Simulation summary

crystal, space group, theory, "electrons per atom (filled shells, Rb 4p)", "band centre from the valence band top (filled shells, Rb 4p) [eV]", "electrons per atom (filled shells, Ir 5d)", "band centre from the valence band top (filled shells, Ir 5d) [eV]", "electrons per atom (filled shells, O 2p)", "band centre from the valence band top (filled shells, O 2p) [eV]"
Rb₄IrO₅, No. 79, DFT-r2SCAN, 5.9, -10.81, 6.2, -4.95, 5.0, -2.70